First-principles data

crystal  symmetry  case  functional  remark  result  measured
Y3NbO7 (yttrium niobium oxide)  Cmcm  -  PBE0  -  computed E_g 5.22 eV  -
Ga5PAs4  Imm2  -  PBEsol  -  computed direct gap E_g,dir 0.664 eV  GaP0.2As0.8 (alloy, F-43m): band gap 1.65 eV (300 K, direct, electroreflectance)
GdSH  P4/nmm  pressurized to 2 GPa  HSE06  -  computed E_g 0.22 eV  -
Al2B4As3PSb2  Cm  -1.5% [010] uniaxial strain  PBEsol  -  energy difference ΔE with respect to the unstrained lattice 2.266 meV per atom; applied uniaxial stress (σ > 0 for tension) -2.769 GPa  -
SrSnS2 (strontium tin sulfide)  Pmc2_1  -  AM05  -  relative total energy (Amm2 phase taken as zero) -19.04 meV per atom  -
Rb2Na3Br5  C2/m  -  r2SCAN  -  shortest bond length from Na to its first coordination sphere 2.842 angstrom; distance from Na to its farthest first-shell neighbor 3.060 angstrom  -
beta-SrGeP2O8  -  -  r2SCAN  -  average electron effective mass 0.63 m0  -
LaSi3 (lanthanum silicide)  Pm-3m  -  r2SCAN  -  bulk modulus 75 GPa  -
intermetallic Ag10AlCd  C2/m  biaxial ε_∥ = -0.75%, (010) plane  r2SCAN  -  volume per atom 17.2 Å^3/atom  -
CrFe3  P-6m2  -  PET-OMat-S (machine-learned potential)  -  elastic-constant Debye temperature T_D 501.9 K  -
As2OS2  C2/m  -  DD-PBE0  -  computed direct gap E_g,dir 2.025 eV  -
Ru2IrO6  P-3m1  -  SevenNet-l3i5 (machine-learned potential)  -  G_VRH 86.34 GPa; aggregate Young's modulus Y (VRH) 234.3 GPa; c11 393.4 GPa; c12 216.8 GPa; c13 225.0 GPa; c33 340.3 GPa  -
RbAgSiCl6  P312  -  rMS-RPBEl  -  ΔH_f -1.04 eV/atom  -
TlNbF8 (thallium niobium fluoride)  Amm2  -  SCAN+rVV10  -  volume per atom 13.0 Å^3/atom  -
Na2CrO4 (sodium chromium oxide)  R-3  (0001)-plane biaxial strain: +1%, cell clamped out of plane  LDA  -  energy difference ΔE with respect to the unstrained lattice 0.871 meV per atom; ⟨σ_∥⟩ (tension positive) 0.895 GPa  -
Co2TaSi2 (cobalt tantalum silicide)  I4/mmm  -  PBEsol  -  volume per atom 12.4 Å^3/atom  -
Na2UO3  C2/m  -  mBEEF  doubtful: the cell isn't fully relaxed  magnetization M 0.33 μ_B/atom  -
C2H6N10S2  P-1  -  PBEsol+D3  -  m_h* (harmonic average over directions) 1.272 m0  -
intermetallic MgTi3Cu4  R-3m  -  EAM (force field)  -  bulk modulus 108 GPa  -
YMn2O6 (yttrium manganese oxide)  P-31m  -  TPSS  -  DOS within ~0.2 eV of E_F 0.533 states/eV per atom; spin polarisation near the Fermi level 100 %; highest spin moment of any atom 2.403 μ_B  -
Zr5Si2C3  R-3m  -  PET-MAD-S 1.6 (machine-learned potential)  without LO-TO splitting  highest-frequency Γ mode without LO–TO splitting 626 cm^-1  -
RbMg4As3 (rubidium magnesium arsenide)  P4/mmm  -  PBEsol  doubtful  ε_∞ (isotropic average) 7.722; zero-frequency electronic refractive index (directional average) 2.779  -
Al3PAsSb  P3m1  -  OFR2  doubtful: it includes the strain energy of another functional's geometry  ΔH_f -0.41 eV/atom  -
D03 Fe3Si  -  -  r2SCAN  -  density 7.316 g cm⁻³; nearest-neighbor distance averaged over all atoms 2.434 angstrom; a-axis lattice constant 5.621 angstrom; average Fe-site bond length (8 nearest neighbors) 2.434 angstrom  density 7.191 g/cm³ (single crystal, 293 K), a = 5.64 Å